With rev-vdW-DF2, we obtain for Ta(CH3NCH2) adsorbed on the (110) facet of Al3Ta with Al as the terminating layer a shortest adsorbate-surface Ta-Ta bond length of 2.54 Å, a d_min(Ta–Al), adsorbate Ta to surface Al of 2.65 Å, a d_min(C–Al), adsorbate C to surface Al of 2.25 Å, a d_min(N–Al), adsorbate N to surface Al of 1.98 Å, a Ta–C bond length in the adsorbate of 2.31 Å and a longest carbon-hydrogen bond length in the adsorbate of 1.11 Å.